DFT results

bare Ni(111), C atom (in C6H18N3Ti; bonded to 3 H and N; one of 6 alike) of the adsorbed product of the step Ti(NMe2)4 → Ti(NMe2)3* + NMe2*, coverage 1.20 per nm²
functional: PBEsol ΔSCF on r2SCAN+rVV10 geometries
remark: its lab check passed, but had no case like this; the product may have lower forms; the hole is probably overscreened in this small cell; a charge-transfer final state, so the main line may lie higher
C 1s binding energy (referenced to the Fermi level, calibrated to one measured line): 285.93 eV

Mo(110), with half a layer of O in threefold hollows (2×1), C atom (in C3H8N; bonded to 2 H, N and C) of reacted Zr(NEtMe)4 (split into C9H24N3Zr (on Mo and O) and C3H8N (on Mo)), coverage 0.55 per nm²
functional: r2SCAN ΔSCF on r2SCAN+rVV10 geometries
remark: its lab check passed, but had no case like this; other products may be lower
C 1s binding energy (referenced to the Fermi level, calibrated to one measured line): 285.18 eV

amorphous HfO2 with 6.7 F per nm², C atom (bonded to 2 O) of intact adsorbed CO2, coverage 0.84 per nm²
functional: r2SCAN ΔSCF on r2SCAN+rVV10 geometries
remark: its lab check passed, but had no case like this; one small patch, and a learned potential made the glass; the surface is metastable, as it has a lower form; a bond of the surface opens; less sure, as electrons probably drifted into a level that the hole pulls down
binding energy E_b of the carbon 1s level with respect to the vacuum level of the surface without adsorbates (calibrated to one measured line): 297.02 eV

amorphous Al2O3 with 7.2 F per nm², C atom (bonded to H, 2 C and Pt; one of 3 alike) of intact adsorbed Pt(MeCp)Me3, coverage 0.90 per nm²
functional: PBEsol ΔSCF on r2SCAN+rVV10 geometries
remark: its lab check passed, but had no case like this; one small patch, and a learned potential made the glass; the surface is metastable, as it has a lower form
binding energy E_b of the carbon 1s level with respect to the vacuum level of the surface without adsorbates (calibrated to one measured line): 290.86 eV

hydroxylated monoclinic ZrO2 (001) facet with 7.5 μ-OH groups per nm², C atom (in C4H10AlO; bonded to 3 H and C; one of 2 alike) of the adsorbed product of the step O-H* + AlMe2(OiPr) → O-AlMe(OiPr)* + CH4, adsorption density 0.93 nm⁻²
functional: r2SCAN ΔSCF on r2SCAN+rVV10 geometries
remark: its lab check passed, but had no case like this; the product may have lower forms
binding energy E_b of the carbon 1s level with respect to the vacuum level of the surface without adsorbates (calibrated to one measured line): 289.40 eV

OH-terminated amorphous InGaZnO4 (6.9 OH nm⁻²), C atom (bonded to H and 2 C; C-C 1.41 to 1.42 Å) of intact adsorbed Pt(MeCp)Me3, adsorption density 0.86 nm⁻²
functional: r2SCAN ΔSCF on r2SCAN+rVV10 geometries
remark: its lab check passed, but had no case like this; one small patch, and a learned potential made the glass; the surface is metastable, as it has a lower form; partly dissociated, with a bond stretched by over 18%; a bond of the surface opens
binding energy E_b of the carbon 1s level with respect to the vacuum level of the surface without adsorbates (calibrated to one measured line): 288.88 eV

β-Si3N4 (0001) with surface densities of 6.0 nm⁻² for NH2 and 6.0 nm⁻² for NH, C atom (in a molecule with no bond to the surface; bonded to 3 H and C; one of 8 alike) of intact adsorbed Hf(NEt2)4, adsorption density 0.67 nm⁻²
functional: PBEsol ΔSCF on r2SCAN+rVV10 geometries
remark: its lab check passed, but had no case like this
binding energy E_b of the carbon 1s level with respect to the vacuum level of the surface without adsorbates (calibrated to one measured line): 289.16 eV

(2×2)-O/Ru(0001) (0.25 ML, hcp hollow), C atom (bonded to 3 H and C; one of 2 alike) of intact adsorbed SiH3(NEt2), adsorption density 0.99 nm⁻²
functional: r2SCAN ΔSCF on r2SCAN+rVV10 geometries
remark: its lab check passed, but had no case like this; at best metastable, as a reacted form is lower; the hole is probably overscreened in this small cell
C 1s binding energy (referenced to the Fermi level, calibrated to one measured line): 284.40 eV

clean Cu(111) surface, C atom (bonded to 3 H and C; one of 2 alike) of intact adsorbed Et2S, adsorption density 1.14 nm⁻²
functional: r2SCAN ΔSCF on r2SCAN+rVV10 geometries
remark: its lab check passed, but had no case like this; the hole is probably overscreened in this small cell
C 1s binding energy (referenced to the Fermi level, calibrated to one measured line): 285.46 eV

clean Pt(111) surface, C atom (bonded to H and 2 C, and to Pt of the surface) of intact adsorbed hexafluoroacetylacetone (enol), adsorption density 0.94 nm⁻²
functional: r2SCAN ΔSCF on r2SCAN+rVV10 geometries
remark: its lab check passed, but had no case like this
C 1s binding energy (referenced to the Fermi level, calibrated to one measured line): 284.28 eV

clean Cu2O(111), C atom (in C5H8N2; bonded to 2 N, and to O of the surface) of reacted 1,3-dimethylimidazol-2-ylidene (turned into C5H8N2O (with O from the slab, with no bond to the surface)), adsorption density 0.81 nm⁻²
functional: PBEsol ΔSCF on r2SCAN+rVV10 geometries
remark: its lab check passed, but had no case like this; another termination may be more stable; the surface is metastable, as it has a lower form; includes a rearrangement of the slab; other products may be lower; less sure, as electrons probably drifted into a level that the hole pulls down
binding energy E_b of the carbon 1s level with respect to the vacuum level of the surface without adsorbates (calibrated to one measured line): 293.58 eV

hydroxylated rutile SnO2(110) (OH_t 4.7 nm⁻², OH_br 4.7 nm⁻²), C atom (in C2F3O2; bonded to 2 O and C) of the adsorbed product of the step OH* + CF3COOH → O2CCF3* + H2O, adsorption density 0.78 nm⁻²
functional: r2SCAN ΔSCF on r2SCAN+rVV10 geometries
remark: its lab check passed, but had no case like this; the product may have lower forms; less sure, as electrons probably drifted into a level that the hole pulls down
binding energy E_b of the carbon 1s level with respect to the vacuum level of the surface without adsorbates (calibrated to one measured line): 294.29 eV

F-terminated Si(100)-(2×1) (one F per dimer atom), C atom (bonded to 3 H and N; C-N 1.45 Å; one of 6 alike) of intact adsorbed Sn(NMe2)4, adsorption density 0.85 nm⁻²
functional: PBEsol ΔSCF on r2SCAN+rVV10 geometries
remark: its lab check passed, but had no case like this; at best metastable, as a reacted form is lower
binding energy E_b of the carbon 1s level with respect to the vacuum level of the surface without adsorbates (calibrated to one measured line): 291.83 eV

clean Ag(111) surface, C atom (in C2H5; bonded to 3 H and C) of the adsorbed product of the step ZnEt2 → ZnEt* + Et*, adsorption density 0.87 nm⁻²
functional: PBEsol ΔSCF on r2SCAN+rVV10 geometries
remark: its lab check passed, but had no case like this; the product may have lower forms
C 1s binding energy (referenced to the Fermi level, calibrated to one measured line): 284.09 eV

α-cristobalite SiO2(101) with 4.9 single silanols per nm², C atom (in C5H7NiO2; bonded to H and 2 C) of the adsorbed product of the step O-H* + Ni(acac)2 → O-Ni(acac)* + Hacac, coverage 0.61 per nm²
functional: PBEsol ΔSCF on r2SCAN+rVV10 geometries
remark: its lab check passed, but had no case like this; the product may have lower forms
binding energy E_b of the carbon 1s level with respect to the vacuum level of the surface without adsorbates (calibrated to one measured line): 290.00 eV

clean Rh(111) surface, C atom (bonded to 3 H and C; one of 3 alike) of intact adsorbed tBuOH, adsorption density 1.01 nm⁻²
functional: PBEsol ΔSCF on r2SCAN+rVV10 geometries
remark: its lab check passed, but had no case like this
C 1s binding energy (referenced to the Fermi level, calibrated to one measured line): 284.39 eV